Simulation summary

Calculations on ordered In₀.₅GaAl₀.₅O₃ (No. 146) (+0.5% uniaxial strain along [0001]) with DFT (PBEsol) yield an electron effective mass m* of 0.25 m_0. Calculations on KCrAs₂O₇ (No. 5) with DFT (PBEsol) yield an electron effective mass m* of 0.71 m_0. Calculations on cubic BZO (+3% biaxial strain in the (001) plane) with DFT (PBE) yield an electron effective mass m* of 0.52 m_0. Calculations on zinc(II) selenide (ZnSe) (No. 186) (on the lattice of ZnS) with DFT (PBE) yield an electron effective mass m* of 0.12 m_0. As measured, unstrained ZnSe (zincblende, F-43m) has an electron mass of 0.14 m_e. Calculations on ordered Hf₀.₅Ti₀.₅I₄ (No. 3) (-1% uniaxial strain along [100]) with DFT (PBE) (remark: doubtful) yield an electron effective mass m* of 2.32 m_0. With DFT (PBE), we obtain for titanium orthosilicate (TiSiO₄) (No. 216) an electron effective mass m* of 3.89 m_0. Calculations on BaSnP₂O₈ (No. 12) with r2SCAN+D3(BJ)-ATM yield an electron effective mass m* of 0.63 m_0. With DFT (PBE), we obtain for ScInAl₄N₆ (No. 8) (+1.5% biaxial strain in the (001) plane) an electron effective mass m* of 0.30 m_0. With DFT (PBE), we obtain for Au2BiAsO8 (C2) an electron effective mass m* of 1.52 m_0. With optB86b-vdW, we obtain for LaYAl₂O₆ (No. 155) an electron effective mass m* of 1.32 m_0. With DFT-LDA, we obtain for ordered Sc₀.₈Ga₀.₂N (No. 166) (remark: doubtful: the gap is so narrow that the bands may be inverted) an electron effective mass m* of 0.28 m_0. With GFN1-xTB (tight binding), we obtain for ordered W₀.₂₅Mo₀.₇₅S₁.₂₅Se₀.₇₅ (No. 8) (+2.4% biaxial strain in the (100) plane) an electron effective mass m* of 0.81 m_0. With DFT (PBE), we obtain for InGa6ScN8 (P-42m) an electron effective mass m* of 0.18 m_0. With DFT (PBE), we obtain for hexagonal lithium zinc antimonide (No. 186) an electron effective mass m* of 0.12 m_0. Calculations on ZnSnO₂ (No. 99) with DFT (PBE) (remark: doubtful) yield an electron effective mass m* of 0.32 m_0. With DFT (PBEsol), we obtain for CaMgMnO4 (Fmm2) (remark: doubtful) an electron effective mass m* of 0.40 m_0. Calculations on ordered CuIn₀.₅Ga₀.₅O₂ (No. 164) with RPBE yield an electron effective mass m* of 0.45 m_0. With DFT (PBEsol), we obtain for SrAl₂ZrO₆ (No. 121) an electron effective mass m* of 1.33 m_0. With GFN1-xTB (tight binding), we obtain for GeC₇ (No. 215) an electron effective mass m* of 0.58 m_0. Calculations on WSSe (P3m1) (+1.6% biaxial strain in the (0001) plane) with PBE+D3(BJ) yield an electron effective mass m* of 0.42 m_0. Calculations on Ge8SSe7 (Cm) (-2.25% uniaxial strain along [010], other dimensions held) with GLLB-SC yield an electron effective mass m* of 0.25 m_0. Calculations on Hf3ZrO8 (Pm-3m) with DFT-LDA yield an electron effective mass m* of 0.83 m_0. Calculations on Na2WO4 (Fd-3m) with r2SCAN meta-GGA (remark: doubtful) yield an electron effective mass m* of 4.85 m_0. With r2SCAN meta-GGA, we obtain for lutetium orthoniobate (LuNbO₄) (No. 115) (at 8 GPa) (remark: doubtful) an electron effective mass m* of 0.66 m_0.